First-principles data

AM05 run on Fe3N2 (Pnma), (001) surface, 22.0 Å film finished: electronic density of states near the Fermi level (within about 0.2 eV) = 0.878 states/eV per atom, spin polarization P close to the Fermi level = -26.81 %, largest local magnetic moment (spin contribution) = 3.014 μ_B
mBEEF run on Bi2Ca2O7 (Imma) finished: theoretical largest gap near EF = 0.932 eV, theoretical energy of the lowest unoccupied state relative to the highest occupied state = 0.932 eV
r²SCAN+D3(BJ)-ATM run on Sr4P2ClBr (P2/m), La incorporated on the Sr sublattice (La_{Sr}) (next to 1 Br, 2 Cl and 3 P), substituted fraction x = 1/16 finished: theoretical largest gap near EF = 1.498 eV, theoretical energy of the lowest unoccupied state relative to the highest occupied state = 0.000 eV
hybrid DFT (HSE06) run on Sc2C (P-3m1), (11-20) surface, 6.6 Å thin film (remark: doubtful: it includes the strain energy of another functional's geometry) finished: surface energy = 1.6 J/m^2
HSE12s run on RuYSb2 (P4/nmm), (100) surface, 13.0 Å thin film finished: theoretical bandgap energy = 0.0 eV
DFT (r2SCAN) run on scheelite-type RbO4I, (100) surface, 9.0 Å thin film finished: surface energy = 0.3 J/m^2
TASK run on ordered AlAs0.5Sb0.5 (Amm2), (110) surface, 7.7 Å thin film finished: WF = 4.1 eV
DFT (PBEsol) run on Ni4PdCo3 (R3m), Au incorporated on the Ni sublattice (Au_{Ni}) (site 3 of 4), 25% Au substitution finished: electronic density of states near the Fermi level (within about 0.4 eV) = 1.191 states/eV per atom, spin polarization P close to the Fermi level = -63.76 %, cell spin magnetic moment = 7.305 μ_B, largest local magnetic moment (spin contribution) = 1.857 μ_B
DFT (r2SCAN) run on Ga3NiSr (I4mm) finished: volume per atom = 19 Å³ per atom
SG4 run on W2VGeSi5 (Fmm2) (remark: doubtful: it includes the strain energy of another functional's geometry) finished: formation enthalpy = -0.5 eV atom⁻¹
MS0 run on In6N5As (P3m1), neutral missing In atom (v_{In}) (site 2 of 6), 36 atoms per supercell, pure elements as reference (remark: doubtful: it includes the strain energy of another functional's geometry) finished: defect formation energy = -0.5 eV
r²SCAN+SOC run on V5S4 (I4/m), I incorporated on the S sublattice (I_{S}), substituted fraction x = 1/12 (remark: doubtful: it includes the strain energy of another functional's geometry) finished: substitution energy = 3.4 eV
DFT (r2SCAN) run on Rh7Ru5 (P2/m), Ni incorporated on the Rh sublattice (Ni_{Rh}) (next to 5 Rh and 7 Ru), substituted fraction x = 1/14 finished: substitution energy = 0.3 eV
DFT (PBEsol) run on Co2RuHfB (P2/m), Ir incorporated on the Ru sublattice (Ir_{Ru}), substituted fraction x = 1/6 finished: substitution energy = -0.3 eV
DFT (r2SCAN) run on α-MoFeO4 (C2/m), Bi incorporated on the Fe sublattice (Bi_{Fe}) (site 1 of 2), substituted fraction x = 1/4 (remark: doubtful: the average over energy may be far from the value at the Fermi level itself, and can even change the other way) finished: electronic density of states near the Fermi level (within about 0.4 eV) = 0.290 states/eV per atom, spin polarization P close to the Fermi level = -81.98 %
SOGGA run on Sn3TaS4Se4 (P2/m) finished: electronic density of states near the Fermi level (within about 0.4 eV) = 0.180 states/eV per atom
DFT (PBEsol) run on Ga4Al2N3P3 (P2), Sn substituting for P (next to 4 Ga), 1 in 6 finished: cell length a = 4.917 Å, unit cell dimension b = 5.189 Å, unit-cell parameter c = 7.915 Å, mean distance between the dopant and its 4 nearest neighbours = 2.520 Å, atomic volume change ΔΩ/Ω0 = 2.261 %
r²SCAN+D3(BJ) run on HfPt4S4Se6 (Cm), sheet, 1 layer finished: theoretical Eg^dir = 1.005 eV
rSCAN run on ordered GaP0.125As0.875 (Fmm2), neutral antisite Ga on the As sublattice (Ga_{As}) (site 2 of 3), 32-atom simulation cell finished: theoretical largest gap near EF = 0.547 eV, theoretical energy of the lowest unoccupied state relative to the highest occupied state = 0.000 eV
r²SCAN+SOC run on Cu3Ag5 (I4mm), (100) surface, 5.9 Å thin film finished: WF = 4.3 eV
HSE12s run on Pd4Pt5Ru (P4/mmm) finished: theoretical bandgap energy = 0.0 eV
revPBE0 run on Hg4Cd3MgTe8 (Pmm2) finished: theoretical largest gap near EF = 1.276 eV, theoretical energy of the lowest unoccupied state relative to the highest occupied state = 1.276 eV
PET-OMat-S (machine-learned potential) run on Ru5CrSi4 (P4/mmm) (remark: not the ground state; without LO-TO splitting) finished: maximum zone-center phonon frequency (no LO-TO splitting) = 466 cm⁻¹
DFT (r2SCAN) run on Ta3O7F (Cmmm), (010) surface, 10.7 Å thin film finished: conduction band minimum below the vacuum level = 3.0 eV